First-principles data

crystal	case	functional	remark	I_IR per cell (in-plane, x + y) [km/mol]
(101)-oriented alpha-cristobalite SiO2 with 4.9 Q3 Si-OH surface sites per nm²	band of the Si-O stretch of OH bonded to Si (2 modes per cell) at the reacting site before the step Hf-O-H* + InMe3 → Hf-O-InMe2* + CH4 (earlier: HfCl4 binds at O-H and loses Cl as HCl, then H2O replaces the grafted group's Cl with OH, releasing HCl (three times)), 1.6 nm² cell	PBEsol	not checked against measurements; rough, from few k-points	180